First-principles data

Calculations on the (10-13) surface of LaBi2Te4I in P3m1 with r2SCAN+rVV10 yield a surface formation energy of 0.37 J/m^2. Calculations on the (001) surface of ScCuAl4 in I4/mmm with r²SCAN yield a surface formation energy of 1.35 J/m^2. Calculations on the monoclinic Na₂InAlSn₄(110) surface in C2 with r²SCAN yield a surface formation energy of 0.46 J/m^2. With r²SCAN, we obtain for the trigonal Ba₄Pb₃Ti₄Nb₄O₂₄(101̄2) surface in P3̄m1 a surface formation energy of 1.02 J/m^2. Calculations on the orthorhombic Cs₂Se₂S(102) surface in Pmc2₁ with r²SCAN yield a surface formation energy of 0.12 J/m^2. Calculations on the monoclinic NaTaNb₂O₅F₆(101) surface in C2/c with r²SCAN yield a surface formation energy of 0.37 J/m^2. Calculations on the cubic Ca₆Pb₂ON(211) surface in Fm3̄m with r²SCAN yield a surface formation energy of 1.00 J/m^2. With r²SCAN, we obtain for the melilite-type Na₂LiBe₂F₇(111) surface a surface formation energy of 0.48 J/m^2. Calculations on the (10-11) surface of CsBaSb in P-62m with r²SCAN (remark: may be polar) yield a surface formation energy of 0.34 J/m^2. Calculations on the D03 Cu₃Al(111) surface with r²SCAN yield a surface formation energy of 1.84 J/m^2. Calculations on the (511) surface of PbSe2 in Pa-3 with r2SCAN+rVV10 (remark: perhaps lowered by a distortion) yield a surface formation energy of 0.37 J/m^2. Calculations on the orthorhombic YReCo(101) surface in Imma with r²SCAN yield a surface formation energy of 1.76 J/m^2. Calculations on the orthorhombic NaAl(CN₂)₂(011) surface in Pbcn with r²SCAN yield a surface formation energy of 0.58 J/m^2. Calculations on the orthorhombic WRuB₄(013) surface in Pmma with r²SCAN yield a surface formation energy of 3.14 J/m^2. Calculations on the tetragonal ReAlSi(103) surface in I4mm with r²SCAN (remark: may be polar) yield a surface formation energy of 2.69 J/m^2. Calculations on the monoclinic FeSbSe(001) surface in P2₁/c (spin-paired calculation) with r2SCAN+rVV10 yield a surface formation energy of 1.26 J/m^2. With r2SCAN+rVV10, we obtain for the (0001) surface of Be2(NH3)B2N2F4 in P3 (remark: may be polar) a surface formation energy of 0.32 J/m^2. Calculations on the cubic Tl₂SnI₆(211) surface in Fm3̄m with r²SCAN (remark: perhaps lowered by a distortion) yield a surface formation energy of 0.07 J/m^2. With r2SCAN+rVV10, we obtain for the monoclinic Cs₄Te₂Se₃S(001) surface in Pm a surface formation energy of 0.27 J/m^2. With r2SCAN+D4, we obtain for the monoclinic TiSe₅(201̄) surface in P2₁/m a surface formation energy of 0.15 J/m^2. With r²SCAN, we obtain for the (102) surface of Pm2Si2O7 in P21/c a surface formation energy of 1.10 J/m^2. Calculations on the hexagonal Ti₄GeN₃(101̄2) surface in P6₃/mmc with r2SCAN+rVV10 yield a surface formation energy of 2.23 J/m^2. Calculations on the cubic RbBaSb(311) surface in F4̄3m with r²SCAN (remark: may be polar) yield a surface formation energy of 0.35 J/m^2. Calculations on the (110) surface of Cs2Ni2Mo3O12 in P213 with r2SCAN+U (remark: perhaps lowered by a distortion) yield a surface formation energy of 0.47 J/m^2.